We ran DFT (PBEsol) on MgZnSe2 (R-3m) and found that its elastic constant C33 is 133.0 GPa, its elastic constant C44 is 33.10 GPa, its Poisson's ratio (Voigt–Reuss–Hill average) is 0.292, its aggregate compressional wave velocity VP is 4.750 km/s, its polycrystalline transverse sound velocity is 2.574 km/s and its Debye temperature derived from elastic moduli is 318.6 K.
We ran r2SCAN meta-GGA on magnesium tin sulfide (MgSn2S3) (P-3m1) (remark: doubtful: the gap is so narrow that the bands may be crossed or inverted) and found that its computed Eg is 0.0 eV.